Formula, Symmetry, System, Functional, Remark, E_vac − E_VBM [eV]
AgHgS(201), C2/m, -, r²SCAN, -, 5.7
orpiment (As₂S₃), -, (010) surface, r²SCAN+rVV10, -, 6.0
rock-salt ScN(100), -, -, r²SCAN+rVV10, -, 3.7
Sr2Ga2S5, Pbca, (100) surface, r²SCAN, -, 5.4
Mg₂PtO₄(110), P4₃22, -, r²SCAN+rVV10, -, 5.2
γ-B(112), -, -, r²SCAN, -, 5.3
SmZnPO, R-3m, (0001) surface, r²SCAN, 4f levels left out, 4.6
AgZnGaTe₃(011), C222₁, -, r²SCAN+rVV10, -, 5.4
K2Cu2ThS4, C2/m, (001) surface, r²SCAN+rVV10, -, 2.0
Rb4P2Se9, C2/c, (010) surface, r²SCAN+rVV10, -, 4.5
Ba3TiO5, I4/mcm, (101) surface, r²SCAN, -, 4.3
CaO, Pm-3m, (221) surface, r²SCAN, -, 4.0